First-principles data

Cs2SiH6 [Fm-3m] | N12 (remark: doubtful: it includes the strain energy of another functional's geometry) | ΔHf -0.1 eV per atom
Fe5Pt2PdNi2 [P4mm] | LAK (remark: doubtful: it includes the strain energy of another functional's geometry) | ΔHf -0.2 eV per atom
ordered CuAl0.5Ga0.5SeTe [C2, No. 5] | AM05 (remark: doubtful: it includes the strain energy of another functional's geometry) | ΔHf -0.3 eV per atom
Sr5Sb4O15 [P-3m1, No. 164] | LAK (remark: doubtful: it includes the strain energy of another functional's geometry) | ΔHf -2.4 eV per atom
Au4In5Sn3 [R3m] | HSE06 | ΔHf -0.2 eV per atom
Ta4N5 [I4/m, No. 87] | PBEsol | ΔHf -1.3 eV per atom
Cd4HgS4Se [R3m] | r²SCAN | ΔHf -0.7 eV per atom
BaCo2Ga5 [Immm, No. 71] | PBEsol | ΔHf -0.4 eV per atom
ordered LaCsSe0.75S0.25Te [R3m, No. 160] | SG4 | ΔHf -1.6 eV per atom
Pd20Te7 [R-3] | TM (remark: doubtful: it includes the strain energy of another functional's geometry) | ΔHf -0.3 eV per atom
CsRb3Te2Cl8Br4 [P-4m2] | r²SCAN | ΔHf -1.4 eV per atom
CuGa4Al [I4/mcm, No. 140] | PBEsol | ΔHf -0.1 eV per atom
ordered CoGa0.2Al0.8 [P4/mmm, No. 123] | PBEsol | ΔHf -0.6 eV per atom
Ba8Ir4CuAu3 [R3m, No. 160] | LDA (remark: doubtful: it includes the strain energy of another functional's geometry) | ΔHf -0.1 eV per atom
SrCa5O6 [C2/m, No. 12] | r²SCAN | ΔHf -3.2 eV per atom
Ca4MgAg [P4/mmm] | r²SCAN | ΔHf -0.1 eV per atom
AuSnAs [C2, No. 5] | PBEsol | ΔHf -0.1 eV per atom
Mg2Cd3S5 [R-3m] | PBEsol+D3(BJ) (remark: doubtful: it includes the strain energy of another functional's geometry) | ΔHf -1.1 eV per atom
Ca2LaZn3 [P4/mmm, No. 123] | r²SCAN+SOC (remark: doubtful: it includes the strain energy of another functional's geometry) | ΔHf -0.3 eV per atom
Ba3Al2GeSi [Imm2, No. 44] | HSE06 (remark: doubtful: it includes the strain energy of another functional's geometry) | ΔHf -0.5 eV per atom
Ti2Te3 [C2/m, No. 12] | HSE06 (remark: doubtful: it includes the strain energy of another functional's geometry) | ΔHf -0.8 eV per atom
Hf2Ga5 [P4/mbm, No. 127] | PBEsol | ΔHf -0.4 eV per atom
Mg3La4Ge [P4/mmm, No. 123] | PET-MAD-S 1.6 (machine-learned potential) | ΔHf -0.3 eV per atom
TiNb3S8 [P-3m1, No. 164] | PET-MAD-S 1.6 (machine-learned potential) (remark: doubtful: it includes the strain energy of another functional's geometry) | ΔHf -1.3 eV per atom
YInV2O8 [I-4m2, No. 119] | r²SCAN+D3(BJ)-ATM | ΔHf -2.8 eV per atom
Ti2TaAl3 [Cmmm, No. 65] | r²SCAN+SOC | ΔHf -0.4 eV per atom
Au2GaSn2 [Cmc21] | LDA (remark: doubtful: it includes the strain energy of another functional's geometry) | ΔHf 0.0 eV per atom
Ca2CdPSb [Cmc21] | SCAN+rVV10 | ΔHf -1.0 eV per atom
Sn2Ge4Te3S3 [Pm, No. 6] | LDA (remark: doubtful: it includes the strain energy of another functional's geometry) | ΔHf -0.2 eV per atom
SrInP [P4/nmm, No. 129] | vdW-DF-C09 (remark: doubtful: it includes the strain energy of another functional's geometry) | ΔHf -0.8 eV per atom
TlHgInCl6 [P312, No. 149] | r²SCAN | ΔHf -1.1 eV per atom
Ca3Zn3Cd [Imm2, No. 44] | PET-MAD-S 1.6 (machine-learned potential) | ΔHf -0.3 eV per atom